compound, symmetry, case, functional, remark, (+2/+1) double donor level above the valence band [eV], (+2/+1) double donor level below the conduction band [eV], (+1/-1) transition level above the valence band [eV], (+1/-1) transition level below the conduction band [eV]
YAl3N4, "Cm, #8", "ruthenium interstitial, an ordered alloy", r²SCAN with HSE06 band edges, a lower state may be missing; less sure for a partly filled d or f shell; the host's gap may be too narrow; the guest may have taken a host atom's site, 1.84, 1.87, 2.69, 1.02